{"compound": "intermetallic Sc₂CoAl₃", "space_group": "No. 194", "system": "neutral aluminum-on-cobalt antisite defect (AlCo), 36-atom host supercell, chemical potentials taken from the elemental phases", "method": "MS-PBEl", "remark": "doubtful: it includes the strain energy of another functional's geometry", "energy of formation [eV]": 0.52}
{"compound": "ErFe2Si2", "space_group": "I4/mmm", "method": "PBEsol+DMFT", "maximum dynamically screened moment of a d shell in the paramagnetic state [Bohr magnetons]": 0.408, "maximum short-time (τ = 0) d-shell moment [Bohr magnetons]": 1.719, "QP mass enhancement": 1.453}
{"compound": "Ba₂HfOS₃(010) surface", "space_group": "No. 71", "system": "7.5 Å thick film", "method": "r²SCAN+D3(BJ)", "surface formation energy [J m-2]": 0.90}
{"compound": "intermetallic Zr₄NiCu", "space_group": "No. 97", "system": "neutral nickel vacancy defect (VNi), 24-atom host supercell, chemical potentials taken from the elemental phases", "method": "DFT-r2SCAN", "energy of formation [eV]": 1.81}
{"compound": "Ni₂As (nickel arsenide)", "space_group": "No. 225", "method": "DFT-r2SCAN", "average volume per atom [Å³/atom]": 13.3}
{"compound": "TaNb₃Co₄P₄ (tantalum niobium cobalt phosphide)", "space_group": "No. 6", "method": "SevenNet-l3i5 (machine-learned potential)", "shear sound speed (polycrystalline) [km/s]": 3.046, "elastic-constant Debye temperature TD [K]": 434.8}
{"compound": "intermetallic SrLa₅Au₆(100) surface", "space_group": "No. 65", "system": "7.9 Å thick film", "method": "HISS", "computed band-gap energy [eV]": 0.00}
{"compound": "calcium fluorotitanate", "space_group": "No. 148", "system": "tantalum atom occupying a titanium lattice site (TaTi), 1 of 4 replaced", "method": "mBEEF", "remark": "doubtful", "M_tot per cell [Bohr magnetons]": 0.167, "maximum spin magnetic moment on a single atom [Bohr magnetons]": 0.340}